Computed values

- Ag5AuTi4 (#38): DFT-PBEsol (remark: doubtful: the cell and its end members may not have kept one structure) enthalpy of mixing ΔH_mix from the I4/mmm end members Ti2Au3 and Ti2Ag3 -7.037 meV/atom
- AgAu5Ti4 (#65): MACE-MPA-0 (machine-learned potential) (remark: doubtful: the cell and its end members may not have kept one structure) enthalpy of mixing ΔH_mix from the I4/mmm end members Ti2Au3 and Ti2Ag3 -6.676 meV/atom